According to r2SCAN+U, FeCrVO₇ [R3, No. 146] has a volume per atom of 16 Å³/atom. According to DFT-r2SCAN, CsOsO₃ [P6₃/mmc, No. 194] has a net magnetization of 0.0 μB/atom.